DFT results

the reaction CCHCHCHC(C)CHC* → CCHC(C)CHCCHC* + H* on Ru(10-11)
functional: r2SCAN+rVV10//rev-vdW-DF2
remark: the same calculation in rev-vdW-DF2 missed its lab check
barrier height from the adsorbed reactant to the transition state: 0.88 eV

clean (0001) surface of cobalt, surface Co atom (bonded to 9 Co, and to 2 C of the adsorbate; 0.2 Å above the adsorbate-free surface's top heavy atom) beside intact adsorbed acetylacetone (enol), adsorbate coverage of 1.19 per nm²
functional: r2SCAN ΔSCF on r2SCAN+rVV10 geometries
remark: its lab check passed, but had no case like this; about the mean of a spin-split line
ΔEB(Co 2p3/2) relative to the substrate line: -0.06 eV
initial-state component of the Co 2p3/2 binding energy shift with respect to the substrate line: -0.24 eV
screening component of the substrate-referenced cobalt 2p3/2 binding-energy shift: 0.18 eV

Σ75 (7-51)[11-2] symmetric tilt grain boundary in CsCl-type IrAl
functional: r2SCAN
distance from the centre of the largest interstitial void to the nearest atomic nucleus: 2.18 angstrom

wurtzite GaN containing 8.33 at.% lutetium relative to total cations, (0001) film, -1% epitaxial strain, one Ga44Lu4N48 SQS supercell
functional: HSE06 on r2SCAN+rVV10 geometries
remark: this method missed its lab check
calculated band gap (counting any defect levels): 3.36 eV

clean CoSi2(111) with the surface stacking sequence Si/Co/Si, Cl atom (bonded to Si and Co of the surface) of reacted SiHCl3 (split into Cl2Si (on Co and Si), H (on Si) and Cl (on Co and Si)), adsorbate coverage of 0.91 per nm²
functional: RPBE ΔSCF on r2SCAN+rVV10 geometries
remark: not checked against measurements; other products may be lower
Cl 2p3/2 CLS vs. Si-bonded Cl in gas-phase SiHCl3 (WF of the adsorbate-free surface added): -2.63 eV

gaseous tetraisopropoxozirconium (Zr(OiPr)4), C atom (bonded to 3 H and C; one of 8 alike), isolated molecule
functional: r2SCAN+rVV10
bonded C–H distance: 1.09 angstrom
C-C bond distance: 1.52 angstrom

polar orthorhombic (Pca21) ZrO2 with Sr on 3.12% of the cation sites and compensating vacancies on 1.56% of the O sites, (001) film, -3% epitaxial strain, one Zr31SrO63 SQS supercell
functional: HSE06 on r2SCAN+rVV10 geometries
remark: not checked against measurements
calculated band gap (counting any defect levels): 5.20 eV

a-SiO2 slab with a surface OH concentration of 4.1 per nm², reaction O-H* + SiH2I2 → O-SiHI2* + H2 (first ligand exchange), cell area 1.45 nm²
functional: r2SCAN+rVV10
remark: not checked against measurements; one patch of a glass that a learned potential made
reactant Ead (negative for exothermic adsorption): -0.70 eV
energy of reaction ΔEr (reactants and products both separated): -1.15 eV
ΔE_rxn (separated reactants → separated products, best site found): -1.40 eV
energy change on going from infinitely separated reactants to surface-bound products, before any desorb: -1.23 eV
ΔE_des (gaseous product): 0.08 eV

beta-gallium oxide, As dopant on an O site (AsO), charge +2, spin 1/2, on the O site with 3 Ga at a mean 1.91 Å, about C1 symmetry, nucleus: O with 3 Ga at 1.86 to 1.96 Å, 2.66 Å from the atom with the most spin
functional: r2SCAN on HSE06 geometries
remark: this charge is never the stable one; in a test radical the isotropic part was over 25% off the all-electron value
a_iso(¹⁷O): -44.8 MHz
axial component of the ¹⁷O hyperfine tensor, (A∥ − A_iso)/2: -12.7 MHz

wurtzite ZnO containing 16.7 at.% magnesium relative to total cations, (0001) film, -2% biaxial strain, Zn40Mg8O48 SQS cell, homogeneous polarization switching via the h-BN-like structure
functional: LDA
remark: the same calculation in r2SCAN+rVV10 missed its lab check; real films switch at far lower fields
intrinsic coercive field from the maximum slope of the switching path, forward: 42.4 MV/cm
intrinsic Ec from the steepest slope of the path (backward): 42.4 MV/cm

polar orthorhombic (Pca21) HfO2 with Al on 12.5% of the cation sites and compensating vacancies on 3.12% of the O sites, (001) film with εxx = εyy = 0% in the film plane, one quasirandom Hf28Al4O62 supercell, monodomain, index 1 for the long axis, index 3 for the polarization direction relative to fluorite
functional: r2SCAN+rVV10
remark: not checked against measurements; a more distorted form of the stress-free polar phase is lower
second-order elastic constant C44: 85 GPa
second-order elastic constant C55: 49 GPa
second-order elastic constant C66: 100 GPa

In-Ga-Zn oxide (amorphous, 2:1:3 metal atomic ratio), O atom (bonded to 2 In and 1 Ga; 1.78 Å from the defect) at interstitial H (charge +1; as a hydroxyl; nearest metals Ga at 2.4 Å, In at 2.6 Å, In at 2.7 Å, In at 2.8 Å and In at 3.1 Å)
functional: r2SCAN
remark: not checked against measurements; a learned potential made the glass; without the cell's charged background, about 0.2 eV higher per unit of positive charge; with the core hole its sign may differ
initial-state ΔBE(O 1s) vs. the O mean in the defect-free film: 0.28 eV
initial-state ΔBE(O 1s) vs. the same atom without the defect: 0.22 eV